First-principles data

Within r2SCAN+rVV10, Mg3SbP (Pnma) is found to have a density of 3.24 g/cm³, an energy above competing phases of 43 meV/atom and a cohesive energy of 2.97 eV/atom. Ge3Sb2Se3 (Pm-3m) was studied in r2SCAN+D4, where its density equals 6.17 g/cm³, its energy above competing phases equals 175 meV/atom and its states at Fermi level equals 0.24 per eV per atom. YAl3S6 (I41/acd) was studied in r2SCAN+rVV10, where its density equals 3.01 g/cm³, its energy above competing phases equals 117 meV/atom and its cohesive energy equals 4.85 eV/atom. Within r2SCAN+U, CsCu6F18 (P2/m) is found to have a density of 4.13 g/cm³ and an energy above competing phases of 23 meV/atom. Within r2SCAN, CaFe2O4-type MgAl2O4 is found to have a density of 3.95 g/cm³ and a cohesive energy of 6.06 eV/atom. Measurements on MgAl2O4 (Fd-3m) find a cohesive energy of 6.101 eV per atom. Measurements on MgAl2O4 (spinel, Fd-3m) find a density of 3.57 g/cm³ (polycrystal, Raytran spinel). Li2MnGe (I4/mmm) was studied in r2SCAN, where its density equals 3.95 g/cm³, its energy above competing phases equals 207 meV/atom, its cohesive energy equals 2.73 eV/atom and its states at Fermi level equals 0.17 per eV per atom. CsAg2Fe3F12 (P1) was studied in r2SCAN, where its density equals 4.23 g/cm³, its energy above competing phases equals 33 meV/atom and its cohesive energy equals 4.07 eV/atom. TlCoF5 (C2/c) was studied in r2SCAN+U, where its density equals 5.90 g/cm³ and its energy above competing phases equals 35 meV/atom. SrSnC (Cmcm) was studied in r2SCAN, where its density equals 4.82 g/cm³, its energy above competing phases equals 11 meV/atom, its cohesive energy equals 4.74 eV/atom and its states at Fermi level equals 0.25 per eV per atom. Within r2SCAN+U+rVV10, Ni2PdSnO5 (P1) is found to have a density of 7.12 g/cm³, an energy above competing phases of 71 meV/atom and a states at Fermi level of 0.13 per eV per atom. Within r2SCAN+rVV10, GeNb2O7 (C2/c) is found to have a density of 5.62 g/cm³, an energy above competing phases of 45 meV/atom and a cohesive energy of 6.33 eV/atom. Zn4PF5 (P-4m2) was studied in r2SCAN+rVV10, where its density equals 4.62 g/cm³, its energy above competing phases equals 48 meV/atom and its cohesive energy equals 3.45 eV/atom.